Simulation summary

intermetallic UCr2 in Fd-3m, cubic by LDA → volume 14 A^3/atom
intermetallic Ir5Au in Cmmm, orthorhombic, +1% biaxial strain in the (100) plane by r2SCAN → volume 15 A^3/atom